## Ba$_4$Nb$_2$O$_9$ (space group No. 176)
r2SCAN+rVV10 results
formation enthalpy: -3.2 eV per atom